Computed values

Calculations on SnFe2Sc6 (space group Immm) with r²SCAN yield a shortest Fe–Fe distance of 2.16 Å, a nearest-neighbour Sc–Fe distance of 2.62 Å and a nearest-neighbour Sc–Sn distance of 2.96 Å.